Calculated properties

r²SCAN gives Nb_Zn in orthorhombic magnesium zinc oxide MgZnO2 (space group Pmc21, orthorhombic) (an ordered alloy) a Bader charge of the Nb atom (defect charge +3) of 2.74 e, a Bader charge of the Nb atom (defect charge +2) of 2.36 e and a Bader charge of the Nb atom (defect charge +1) of 1.91 e.